Computed values

compound, space group, functional, result
cubic LiBa4U3O12, Im-3m, r2SCAN+U, nearest-neighbour bond length d(U–O) 2.04 angstrom; nearest-neighbour bond length d(Li–O) 2.32 angstrom; nearest-neighbour bond length d(Ba–O) 3.08 angstrom
monoclinic La4SnBiSe2, P2/m, r2SCAN+rVV10, elastic tensor component C11 98.4 GPa; elastic tensor component C12 32.7 GPa; elastic tensor component C13 43.9 GPa; elastic tensor component C22 103 GPa; elastic tensor component C23 46.9 GPa; elastic tensor component C33 90.8 GPa
tetragonal Nb6FeRu, I4/mmm, r2SCAN, maximum sphere-projected spin moment 2.29 μB
trigonal sodium hexafluoroplumbate(IV), P-31m, r2SCAN, nearest-neighbour bond length d(Pb–F) 2.08 angstrom; nearest-neighbour bond length d(Na–F) 2.27 angstrom